Simulation summary

| formula | symmetry | case | functional | result | expt. |
|---|---|---|---|---|---|
| LuRb3H6 (101) | P21/c, No. 14 | - | r2SCAN | semilocal ionization energy 4.12 eV; E_vac − E_CBM (semilocal DFT) 0.67 eV | - |
| 3C-SiC | - | - | HSE06 | calculated smallest direct band-gap energy E_g,dir 5.72 eV; D_calc 3.24 g/cm^3; E_compound − E_competing phases -275 meV per atom | smallest direct gap 6.0 eV (3C, 298 K), density 3.217 g/cm³ (β, zincblende, x-ray) |
| BeSiN2 | Pbam, No. 55 | - | HSE06 | calculated smallest direct band-gap energy E_g,dir 6.77 eV | - |
| Nb2CuSr3O9 (10-1) | C2/m, No. 12 | - | r2SCAN+U+rVV10 | IP 5.43 eV | - |
| PtRbCs5Te2 | Pm, No. 6 | - | DD-r2SCANH with spin-orbit coupling | calculated band gap 3.26 eV | - |
| Sc4Hf3ZrFe16 | P-43m | - | r2SCAN | D_calc 8.09 g/cm^3; E_compound − E_competing phases 0 meV per atom; cohesive energy 5.03 eV/atom; N(E_F) 0.35 per eV per atom | - |
| AlZr3Ge2Se3 | Pmmn | - | r2SCAN | bulk modulus K 112 GPa | - |
| TiInCuS4 | Imma, No. 74 | - | r2SCAN | shear modulus 36 GPa; Young's modulus of elasticity 95 GPa | - |
| Al4GaRu4Ge | Pmma, No. 51 | - | r2SCAN | ΔE_f -0.62 eV/atom | - |
| PaNaF6 | P42/m, No. 84 | - | r2SCAN+rVV10 | volume per atom 13.6 A^3/atom | - |
| Bi7Rb3O9Se3 | P63, No. 173 | - | r2SCAN | ΔE_f -1.21 eV/atom | - |
| Pt2Rh2Li2GeSi (112) | P-4m2, No. 115 | - | RPBE | DFT-RPBE adsorption energy E_ads of O -0.11 eV; CO adsorption energy (RPBE) -1.58 eV; ΔE_O* − ΔE_CO* from RPBE 1.47 eV | - |
| AlP (100) | P42/mnm, No. 136 | - | r2SCAN+rVV10 | E_vac − E_CBM (semilocal DFT) 3.88 eV; semilocal ionization energy 5.99 eV | - |
| Si2ON2 (110) | Imm2, No. 44 | - | r2SCAN | γ_surf 2.22 J/m2 | - |
| ThGeO4 | I41/a | (001) surface, against: GaAs | band alignment (HSE06, as a correction to r2SCAN) | ΔE_c relative to GaAs (HSE06) 1.92 eV; valence-band discontinuity ΔE_v seen by holes from GaAs (HSE06 hybrid functional) 2.86 eV; HSE06 limiting barrier height from GaAs at the most stable surface 1.92 eV | - |
| MnZr10Sb5 | I422, No. 97 | - | r2SCAN | highest magnetic moment on any atom 3.62 μB; μ_0M 0.00 T; absolute value of the spin polarization at E_F 0.00 %; E(lowest non-FM order) − E(FM) -25 meV per magnetic atom | - |
| ReZnO3F3 (010) | Pmn21, No. 31 | - | HSE06, as a correction to r2SCAN+rVV10 | ionisation energy calculated with HSE06 9.76 eV; EA (HSE06, most stable surface) 5.09 eV | - |
| Cu2Gd3CsO6 | R-3m, No. 166 | - | r2SCAN+U+rVV10 | volume per atom 16.9 A^3/atom | - |
| Cu4Pd10Ta | Immm, No. 71 | - | r2SCAN | bulk modulus K 186 GPa | - |
| Al6Zn4S13 | I-43m, No. 217 | - | HSE06 | calculated smallest direct band-gap energy E_g,dir 3.30 eV | - |
| Al3CuLa | I4mm, No. 107 | - | r2SCAN | bulk modulus K 86 GPa | - |
| Al6In5ScO18 | Cm, No. 8 | - | r2SCAN | volume per atom 11.7 A^3/atom | - |
| OsRuSi2 | Fm-3m, No. 225 | - | r2SCAN | bulk modulus K 301 GPa | - |
| ZnCaS2 | P63mc, No. 186 | - | HSE06 | calculated smallest direct band-gap energy E_g,dir 2.85 eV | - |
| Al2BeSiP4 | I-4, No. 82 | - | HSE06 | calculated smallest direct band-gap energy E_g,dir 1.97 eV; D_calc 2.42 g/cm^3; E_compound − E_competing phases 18 meV per atom | - |
| SnAg2RaS4 | Ama2, No. 40 | - | r2SCAN | ΔE_f -0.90 eV/atom | - |
| In8Ge7O28C | Cm, No. 8 | ISPIN = 1 | r2SCAN | ΔE_f -1.75 eV/atom | - |
| NiOs9Cu6Zn2H2 | P3m1 | - | r2SCAN | total magnetic moment per atom 0.00 μB/atom | - |
| TiHf2O6 | Pbca, No. 61 | - | r2SCAN | bulk modulus K 202 GPa | - |
| RbNaDy2O4 | P63/mmc | - | PBEsol | hydrogenic donor binding energy 40.8 meV; hydrogenic donor radius 11.8 Å; total (electronic + ionic) dielectric constant ε_0 for screening of a point charge 14.9 | - |
| 1T-ZrSe2 | P-3m1 | - | optB86b-vdW | total magnetic moment per atom 0.00 μB/atom | - |
| TiGa2Sr2Ba2TeO12 | R-3m, No. 166 | - | r2SCAN | volume per atom 12.5 A^3/atom | - |